Calculations on the reaction Ru(C2H5)Cp(CO)2* + H* → Ru(C2H5)(CO)2* + CpH* on Ru(0001) with r²SCAN+rVV10//rev-vdW-DF2 (remark: this method puts whole depositions too far uphill) yield a reaction energy (each species adsorbed separately) of -0.59 eV. Calculations on the Ga(Al)–V(N) center in Al1 N1 (charge state +1) with DFT-r2SCAN (remark: such values missed their lab check) yield an initial-state N 1s binding-energy shift from the perfect crystal (mean over 3 atoms 2.4 Å from the defect's centre) of 0.70 eV, an initial-state N 1s binding-energy shift from the perfect crystal (one atom 2.9 Å from the defect's centre) of 0.66 eV, an initial-state N 1s binding-energy shift from the perfect crystal (mean over 2 atoms 3.2 Å from the defect's centre) of 0.66 eV, an initial-state N 1s binding-energy shift from the perfect crystal (mean over 2 atoms 3.6 Å from the defect's centre) of 0.73 eV and an initial-state N 1s binding-energy shift from the perfect crystal (mean over 2 atoms 3.9 Å from the defect's centre) of 0.67 eV. With HSE06 ΔSCF on r²SCAN geometries, we obtain for an O atom (neighbours Ga at 1.82 Å (which has 4 O), Zn at 1.88 Å (4 O), Zn at 2.14 Å (4 O), In at 2.26 Å (5 O); 2.81 Å from the defect) at an O vacancy holding two H (charge 0; as two H on metals; the missing O was bonded to 2 In and 1 Ga; nearest metals Ga at 1.8 Å, In at 2.3 Å, Zn at 2.8 Å, In at 2.9 Å and Zn at 3.5 Å) in amorphous InGaZnO4 generated with a cooling rate of 270 K/ps (remark: not checked against measurements; a learned potential made the glass; includes a lasting rearrangement of the glass) a core-level O 1s binding-energy shift (relative to its element's mean in the defect-free film) of 0.42 eV. Calculations on an H atom (of a hydroxyl; nearest O at 0.989 and 1.87 Å; its O has In at 2.11 Å (which has 5 O), In at 2.25 Å (5 O), In at 2.31 Å (6 O)) at interstitial H (charge +1; as a hydroxyl; nearest metals In at 2.5 Å, In at 2.6 Å, Ga at 2.6 Å, In at 2.6 Å and In at 2.7 Å) in a-InGaO (In:Ga = 2:1) with LAK on r²SCAN geometries (remark: such values missed their lab check, which had only other elements; a learned potential made the glass) yield a quadrupole coupling C_Q of ²H of 0.219 MHz and a field-gradient asymmetry η of 0.07. Calculations on manganese at the Σ5 (310)[001] symmetric tilt grain boundary in fcc copper (solute coverage of one atom per 0.81 nm²) with DFT-r2SCAN (remark: only its sign was checked against measurements) yield a Rice-Wang change in the work of separation per solute atom (negative if embrittling) (solute left where the cleavage finds it) of 0.41 eV and a change in the work of separation per area (solute left where the cleavage finds it) of 0.08 J/m². With PBE0-D3(BJ) on r²SCAN+rVV10 geometries, we obtain for the reaction Si-O + H2O → Si-OH + H-O of one molecule with one Si-O bond in porous organosilicate glass (SiCOH) with two methyl groups to three Si (modelled as Si27C18O45H54) (at one 1.63 Å bond picked as typical, with the attacked Si bonded to 3 O and 1 C, and the leaving O to 2 Si at an angle of 133° to the bond) (remark: barely checked against measurements; the glass is a bond-switching model; probably about 0.2 eV too low, to judge by coupled cluster on molecules) a transition-state energy (relative to the free gas and the empty glass) of 1.53 eV and an activation barrier (from the molecule's lowest state beside the bond) of 1.83 eV. Calculations on the gas-phase dissociation TiCp2Cl → TiCp2 + Cl with ωB97M-V//ωB97X-D3(BJ) (remark: not checked against measurements) yield a bond dissociation energy at 0 K of 4.23 eV. Calculations on the Rb + Cs system (two neutral atoms in free space) (zero of energy at infinitely separated atoms, lowest electronic state obtained) with scalar-relativistic r²SCAN (remark: not checked against measurements) yield an interaction energy (0.35 Å apart) of 7987.9 eV, an interaction energy (0.4 Å apart) of 5477.7 eV, an interaction energy (0.45 Å apart) of 3902.7 eV, an interaction energy (0.5 Å apart) of 2889.9 eV, an interaction energy (0.6 Å apart) of 1690.0 eV and an interaction energy (0.7 Å apart) of 1009.4 eV.